Compound  Symmetry  Case  Functional  Result  experiment
Cr2CN  P-3m1  -  MACE-MPA-0 (machine-learned potential)  volume 9 Å³/atom  -
MgCdZnO3  P21/m, monoclinic  -  SevenNet-l3i5+D3(BJ) (machine-learned potential)  volume 11 Å³/atom  -
K2Se3  Cc  neutral Se vacancy (7-fold site), 30-atom cell, K-rich  DFT (LDA)  defect formation energy -0.6 eV  -
GeSi2N4  Cc  neutral Ge vacancy, 28-atom cell  DFT-PBE  net spin moment of the cell 4 μB  -
Ga2Al3P3As2  Cm  neutral Ga vacancy (next to 2 As and 2 P), 30-atom cell  DFT-PBE  mean outward shift of the defect site's first shell of neighbours -0.121 Å; largest shift of a host atom 0.208 Å  -
WMoSi4  -  (100)-oriented film, about 8 Å thick ({001} on the underlying tetragonal axes), with As for the outermost Si  DFT-PBE  density of states within about 0.2 eV of the Fermi level 0.743 states/eV per atom  -
InTaS2Se2  P21/c, monoclinic  -  PET-OMAD-S (machine-learned potential)  lowest optical phonon at the zone centre (negative if imaginary) 41.29 cm⁻¹  -
Sr2TiNbO6  I4/m, tetragonal  neutral vacancy on the O sublattice (V_O) (6-fold site), 30-atom cell, from the pure elements  DFT-PBE  defect formation energy 6.1 eV  -
(10-10) TiSiC2 surface  P63mc, hexagonal  13.8 Å film  DFT-PBE  ionization energy 3.3 eV  -
(100) t-hafnium oxide surface  -  7.1 Å film  DFT-PBE  electron affinity 1.9 eV  HfO2 (phase not stated): electron affinity = 2.7 eV
(111) B32 LiZn surface  -  10.5 Å film  DFT-PBE  work function 4.0 eV  -
chalcopyrite cadmium silicon arsenide  -  Al-on-Cd substitution (Al_Cd), 1 in 8  PET-MAD-S 1.6 (machine-learned potential)  substitution energy 0.0 eV  -
RhCo  -  (001) film, about 8 Å thick ({10-11} on the underlying hexagonal axes), with Ni for the outermost Co  DFT-PBE  density of states within about 0.2 eV of the Fermi level 1.471 states/eV per atom; spin polarisation near the Fermi level -28.79 %; largest spin moment on one atom 1.859 μB  -
Mg2AsH  P4/mmm, tetragonal  neutral vacancy on the As sublattice (V_As), 32-atom cell  DFT-PBE  density of states within about 0.4 eV of the Fermi level 0.126 states/eV per atom  -
(100) Si3C2Ge surface  I-4m2, tetragonal  9.8 Å film  DFT-PBE  density of states within about 0.2 eV of the Fermi level 0.133 states/eV per atom  -
Sc3TiN4  Pm-3m, cubic  -  DFT-PBE  density of states within about 0.4 eV of the Fermi level 0.173 states/eV per atom  -